DFT results

[DFT-r2SCAN] KHf2Ni2Bi2Sb (P3m1): atomic volume = 25 Å³ per atom
[r²SCAN+rVV10] monoclinic KAsS₂ (Cc): largest principal value of the r2SCAN BTE lattice thermal conductivity tensor at room temperature = 1.18 W/(m K)
[DFT-PBEsol] hexagonal hafnium phosphide (P6̄m2): theoretical density = 9.75 g/cm3, decomposition energy ΔE_d (compound minus competing phases) = 212 meV/atom, D(E_F) = 1.02 per eV per atom [observed: HfP (hexagonal, P63/mmc): density 9.78 g/cm³ (theoretical (X-ray) density)]
[r²SCAN+rVV10] monoclinic Zn₄BiSb₇ (zinc bismuth antimonide) (P2₁): bulk elastic modulus = 46 GPa
[DFT-r2SCAN] tetragonal ZnBeTe₂ (zinc beryllium telluride) (I4̄2d), (1 0 2)-oriented surface: surface energy per unit area = 0.4 J/m^2
[r²SCAN+U] monoclinic Cs₁₂Cu₅V₆O₂₄ (cesium copper vanadium oxide) (C2/m): atomic volume = 23 Å³ per atom
[HSE06+D3] rhombohedral Bi₂SF₄ (R3̄m): magnetic moment per atom = 0.0 Bohr magnetons per atom
[DFT-PBEsol] MoP (P-6m2): electron-phonon resistivity at 300 K = 10 uOhm cm